First-principles data

| Crystal | Space group | Method | Density [g/cm³] | Energy above competing phases [meV/atom] | Cohesive energy [eV/atom] | States at Fermi level [per eV per atom] |
|---|---|---|---|---|---|---|
| WRu2Os | Cmcm, #63 | r2SCAN | 16.87 | -1 | 7.22 | 0.87 |
| Mn2AsTe | I-42d, #122 | r2SCAN | 4.72 | 202 | 3.22 | 0.29 |